Calculated properties

- hydroxylated (001) face of anatase-phase TiO2 bearing 4.7 terminal OH groups per square nanometer, I atom (bonded to Hf, and to Ti of the surface; one of 3 alike) of intact adsorbed HfI4, adsorbate coverage of 0.78 per nm²: r²SCAN ΔSCF on r²SCAN+rVV10 geometries (remark: its lab check passed, but had no case like this; the real surface's full reconstruction is left out) I 3d5/2 core-level binding energy (CLBE, from the surface's pre-adsorption vacuum level, aligned to one measured peak) 624.73 eV
- clean (0001) face of Al2O3 in the alpha phase, I atom (bonded to Ti, and to Al of the surface; I-Ti 2.88 Å, I-surface Al 2.61 Å) of intact adsorbed TiI4, adsorbate coverage of 0.73 per nm²: r²SCAN ΔSCF on r²SCAN+rVV10 geometries (remark: its lab check passed, but had no case like this; partly dissociated, with a bond stretched by over 18%; at best metastable, as a reacted form is lower) I 3d5/2 core-level binding energy (CLBE, from the surface's pre-adsorption vacuum level, aligned to one measured peak) 625.11 eV
- hydroxylated monoclinic HfO2(-111), with 2.3 terminal OH and 2.3 bridging OH per nm², I atom (bonded to Si, and to Hf of the surface) of intact adsorbed SiI4, coverage 0.76 per nm²: PBEsol ΔSCF on r²SCAN+rVV10 geometries (remark: its lab check passed, but had no case like this; partly dissociated, with a bond stretched by over 18%; at best metastable, as a reacted form is lower) I 3d5/2 core-level binding energy (CLBE, from the surface's pre-adsorption vacuum level, aligned to one measured peak) 624.82 eV
- bare hexagonal La2O3(0001), I atom (in H2ISi; bonded to Si, and to La of the surface) of reacted SiH2I2 (split into H2ISi (on La and O) and I (on La)), coverage 0.83 per nm²: PBEsol ΔSCF on r²SCAN+rVV10 geometries (remark: its lab check passed, but had no case like this; other products may be lower; a little less sure, as it converged slowly) I 3d5/2 core-level binding energy (CLBE, from the surface's pre-adsorption vacuum level, aligned to one measured peak) 625.11 eV
- bare NiSi (010) substrate (Pnma axes, b < a, c), I atom (in HfI2; bonded to Hf, and to Ni of the surface; one of 2 alike) of reacted HfI4 (split into HfI2 (on Ni and Si), I (on Ni) and I (on Si)), adsorbate coverage of 0.89 per nm²: RPBE ΔSCF on r²SCAN+rVV10 geometries (remark: its lab check passed, but had no case like this; the thin slab distorts; the surface is metastable, as it has a lower form; other products may be lower) E_B(I 3d5/2) (E_F = 0, calibrated to one experimental line) 619.39 eV
- Ru(0001), with a full layer of H in fcc hollows, I atom (in a molecule with no bond to the surface; bonded to Hf; one of 4 alike) of intact adsorbed HfI4, coverage 0.99 per nm²: r²SCAN ΔSCF on r²SCAN+rVV10 geometries (remark: its lab check passed, but had no case like this; a charge-transfer final state, so the main line may lie higher) E_B(I 3d5/2) (E_F = 0, calibrated to one experimental line) 620.11 eV